Formula  Symmetry  Method  D(E) averaged from about 0.2 eV below to about 0.2 eV above EF [states/eV per atom]
Mg4PtRh  Cmmm  WC  0.334